With r²SCAN, we obtain for GaZn2CaSi (space group I-4m2, tetragonal) a density of states within about 0.4 eV of the Fermi level of 0.231 states/eV per atom. With r²SCAN, we obtain for Sn substituting for Cr in Cr3Si (space group Pm-3n) (1 in 24) a density of states within about 0.4 eV of the Fermi level of 0.694 states/eV per atom. Measurements on Co2MnSi (Heusler, Fm-3m) find an ordered moment of 3.57 μB (for Mn). Calculations on Co2MnSi (space group P4/mmm, tetragonal) with GGA-PBEsol yield a density of states within about 0.4 eV of the Fermi level of 0.426 states/eV per atom, a spin polarisation near the Fermi level of 52.05 % and a largest spin moment on one atom of 2.911 μB. Calculations on a cobalt atom occupying a copper lattice site (site 3 of 3) in AlCu5Pt6 (space group C2/m, monoclinic) (site fraction 1/15) with GGA-PBEsol yield a density of states within about 0.4 eV of the Fermi level of 0.670 states/eV per atom, a spin polarisation near the Fermi level of -12.85 %, a net spin moment of the cell of 2.709 μB and a largest spin moment on one atom of 1.876 μB. With r²SCAN, we obtain for a vanadium atom occupying a tantalum lattice site in MnMoTa2 (space group P4/mmm, tetragonal) (site fraction 1/16) a density of states within about 0.4 eV of the Fermi level of 0.599 states/eV per atom. With HSE, we obtain for a gallium atom occupying a cadmium lattice site (4-fold site) in Cd4NaAs3 (space group R-3m, rhombohedral) (site fraction 1/16) a density of states within about 0.4 eV of the Fermi level of 0.080 states/eV per atom. With r²SCAN, we obtain for a sheet of PtSnTaS6 a density of states within about 0.4 eV of the Fermi level of 0.304 states/eV per atom. Calculations on an aluminum atom occupying a zinc lattice site in ZnMg5 (space group R32, rhombohedral) (site fraction 1/8) with GGA-PBEsol yield a density of states within about 0.4 eV of the Fermi level of 0.349 states/eV per atom. Calculations on Ga substituting for Ge in V4GeSiN2 (space group P-6m2) (1 in 4) with TM (remark: doubtful: the cell isn't fully relaxed) yield a density of states within about 0.4 eV of the Fermi level of 0.780 states/eV per atom. With DFT-LDA, we obtain for InIr4Sr2Sb3 (space group P-4m2, tetragonal) a density of states within about 0.4 eV of the Fermi level of 0.574 states/eV per atom. Calculations on a platinum atom occupying a nickel lattice site in ZrNiGeAs (space group P4/nmm, tetragonal) (site fraction 1/8) with GGA-PBEsol yield a density of states within about 0.4 eV of the Fermi level of 0.589 states/eV per atom, a spin polarisation near the Fermi level of -6.60 % and a largest spin moment on one atom of 0.162 μB. With r²SCAN, we obtain for Ta2Mo3CrC6 (space group P3m1) a density of states within about 0.4 eV of the Fermi level of 0.426 states/eV per atom. With HSE, we obtain for Ti substituting for Zr in ZrNi2Al5 (space group I4/mmm) (1 in 5) a density of states within about 0.4 eV of the Fermi level of 0.236 states/eV per atom. Calculations on a neutral Au-on-Pd antisite in Pd2AuSn (space group P4/mmm) (32-atom cell) with r²SCAN yield a density of states within about 0.4 eV of the Fermi level of 0.481 states/eV per atom. Calculations on Cs2RbTiF6 (space group I4/m) with r²SCAN (remark: doubtful: the run may have ended in a false, metastable or unconverged electronic or spin state) yield a density of states within about 0.4 eV of the Fermi level of 0.293 states/eV per atom and a spin polarisation near the Fermi level of 99.99 %. Calculations on a tellurium atom occupying a selenium lattice site in V2Se (space group P4/nmm, tetragonal) (site fraction 1/8) with HISS yield a density of states within about 0.4 eV of the Fermi level of 0.539 states/eV per atom. With GGA-PBEsol, we obtain for a neutral aluminum vacancy defect (site 1 of 2) in Al4Ru5Ta (space group P-1, triclinic) (simulation box of 30 atoms) a density of states within about 0.4 eV of the Fermi level of 0.758 states/eV per atom. Calculations on TaTi2SiC4 (space group P3m1) with HSE yield a density of states within about 0.4 eV of the Fermi level of 0.181 states/eV per atom. With GGA-PBEsol, we obtain for a neutral Co vacancy in Co2NiCuAl4 (space group P4/mmm) (32-atom cell) a density of states within about 0.4 eV of the Fermi level of 0.498 states/eV per atom, a spin polarisation near the Fermi level of -2.68 %, a net spin moment of the cell of 1.331 μB and a largest spin moment on one atom of 0.330 μB. Calculations on a neutral palladium vacancy defect in GaPd6Ba2As (space group R-3m, rhombohedral) (simulation box of 30 atoms) with HSE (remark: doubtful: the average over energy may be far from the value at the Fermi level itself, and can even change the other way) yield a density of states within about 0.4 eV of the Fermi level of 0.192 states/eV per atom. With rMS-RPBEl, we obtain for CuIr2Sr2Si3 (space group Amm2, orthorhombic) a density of states within about 0.4 eV of the Fermi level of 0.401 states/eV per atom. Calculations on Ir6Zr2B (space group P4/mmm, tetragonal) with HSE yield a density of states within about 0.4 eV of the Fermi level of 0.291 states/eV per atom. With HSE, we obtain for CuNiO2 (space group I4122) a density of states within about 0.4 eV of the Fermi level of 0.350 states/eV per atom and an energy of mixing from CuO and NiO in the P42/mmc structure of 30.83 meV/atom. With HSE, we obtain for half-Heusler BiPdYb a density of states within about 0.4 eV of the Fermi level of 0.984 states/eV per atom.